Simulation summary

1. CeCoSi (P4/nmm): DFT-PBEsol largest single-site spin moment (m_max) 0.618 μ_B
2. α-Ga2O3 (R-3c), Re substituting for Ga, 1 in 16: DFT (LDA) (remark: doubtful: differences from other cells or methods may come from unequal k-meshes, smearings or other settings) largest single-site spin moment (m_max) 1.714 μ_B
3. RbFeO6I (P312): LDA+U largest single-site spin moment (m_max) 3.575 μ_B
4. silver ruthenium bromide (Ag2RuBr6) (R-3): r²SCAN+D3(BJ) largest single-site spin moment (m_max) 1.164 μ_B
5. tungsten aluminum oxide (WAlO4) (C2/m), Re_Al defect, 1 in 8: r²SCAN+D3(BJ)-ATM largest single-site spin moment (m_max) 1.572 μ_B
6. CrIr intermetallic (P-6m2), (11-20) slab, 4.0 Å film: DFT-r2SCAN largest single-site spin moment (m_max) 3.935 μ_B
7. Hf2GeSiO8 (Cmm2), Nb substituting for Hf (site 1 of 2), 1 in 8: DFT-PBEsol (remark: doubtful) largest single-site spin moment (m_max) 0.367 μ_B
8. barium hydride nitride (Ba2NH) (P-3m1), C_N defect, 1 in 9: DFT-r2SCAN (remark: doubtful: two programs disagree under PBEsol) largest single-site spin moment (m_max) 0.338 μ_B
9. MgCd3Po4 (I-42m), In substituting for Mg, 1 in 4: r²SCANh largest single-site spin moment (m_max) 0.042 μ_B
10. ordered K1.5Na0.5FeO4 (P-3m1): DFT-PBEsol largest single-site spin moment (m_max) 1.226 μ_B
11. silver copper fluoride (AgCuF3) (Pnma), (100) slab, 8.3 Å film: DFT-r2SCAN largest single-site spin moment (m_max) 0.777 μ_B
12. Fe2Co5NiPd4 intermetallic (Cm): DFT-HSE06 largest single-site spin moment (m_max) 3.486 μ_B